Simulation summary

Within HSE06 hybrid DFT, the Ge–Ge complex (Ge_Al–Ge_Al) in w-AlN (charge -1, spin 1/2, about Cs symmetry, nucleus: N with 3 Al at 1.81 to 1.93 Å and 1 Ge at 1.88 Å, 1.88 Å from the atom with the most spin) (remark: this charge is never the stable one) is found to have an isotropic ¹⁴N hyperfine coupling a of 19.9 MHz, an axial ¹⁴N hyperfine coupling b (A∥ = a + 2b) of 5.42 MHz, a quadrupole coupling eQVzz/h of ¹⁴N of -2.21 MHz, a field-gradient asymmetry η of 0.75, a net spin on the atom (in its Voronoi cell) of 0.117 electrons and a net s spin on the atom (in its PAW sphere) of 0.008 electrons.